{"formula": "β-Sn", "sg": "I41/amd", "xc": "LDA", "electronic density of states near the Fermi level (within about 0.4 eV) [states/eV per atom]": 0.444}